Sn replacing Sb (site 1 of 2) in francium rubidium antimonide (FrRbSb3) (space group Fmmm) (1 of 18 replaced) was studied in HSE, where its substitution energy equals 0.54 eV.
Within AM05, Fe replacing Ni (8-fold site) in nickel silicide (Ni5Si3) (space group P6_3/mcm) (1 of 20 replaced) (remark: doubtful: it includes the strain energy of another functional's geometry) is found to have a substitution energy of 0.07 eV.
Within GGA-PBEsol, Mg replacing Mn (site 2 of 2) in calcium manganese tin oxide (CaMn2SnO6) (space group R3) (1 of 8 replaced) is found to have a substitution energy of -2.79 eV.
Vanadium replacing Sn in hexagonal Ti3Sn (1 of 6 replaced) was studied in HSE (remark: doubtful: it includes the strain energy of another functional's geometry), where its substitution energy equals 1.69 eV.
Within HSE, Cl substituting for O (site 3 of 3) in LaLuSc2O6 (space group Imm2) (1 in 18) (remark: doubtful: it includes the strain energy of another functional's geometry) is found to have a substitution energy of 5.38 eV.
In substituting for Ge in Hf2Ge (space group I4/mcm) (1 in 8) was studied in PBEsol+SOC, where its substitution energy equals 2.12 eV.
V substituting for Hf in HfCrSi (space group Pnma) (1 in 8) was studied in HSE, where its substitution energy equals 1.16 eV.
Sb replacing Co in copper cobalt tin sulfide (CuCoSnS4) (space group Imma) (1 of 4 replaced) was studied in BEEF-vdW (remark: doubtful: it includes the strain energy of another functional's geometry), where its substitution energy equals 0.95 eV.
Cd replacing In (next to 1 Al, 5 In and 8 Pd) in intermetallic Pd4In3Al (space group P4/mmm) (1 of 12 replaced) was studied in HSE, where its substitution energy equals 0.10 eV.
Within SevenNet-0 (machine-learned potential), Fe replacing vanadium in vanadium telluride (V3Te) (space group Pm-3n) (1 of 24 replaced) is found to have a substitution energy of 0.21 eV.
P replacing S in Ag3VSSe3 (space group R3m) (1 of 4 replaced) was studied in WC (remark: doubtful), where its substitution energy equals 1.47 eV.
Within r2SCAN+D3(BJ), Bi replacing Te (site 2 of 3) in Hf2NbS3Te3 (space group P3m1) (1 of 12 replaced) (remark: doubtful) is found to have a substitution energy of 1.46 eV.
Pd replacing Y (15-fold site) in yttrium silicide (Y5Si3) (space group P6_3/mcm) (1 of 20 replaced) was studied in r²SCAN (remark: doubtful: it includes the strain energy of another functional's geometry), where its substitution energy equals 1.51 eV.
Within r²SCAN, Ge replacing C in nickel zinc carbide (Ni3ZnC) (space group Pm-3m) (1 of 8 replaced) is found to have a substitution energy of 1.39 eV.
Within HSE, W replacing Te in alpha-tellurium(IV) oxide (1 of 8 replaced) (remark: doubtful) is found to have a substitution energy of -0.89 eV.
Within LDA, Sr replacing K in potassium scandium ruthenium oxide (K2ScRuO6) (space group Fm-3m) (1 of 8 replaced) (remark: doubtful) is found to have a substitution energy of -4.05 eV.